Calculated properties

Task: estimate the PBEsol result for Mn2DyGe2 in I4/mmm.
Answer: net moment 1.7 μB per atom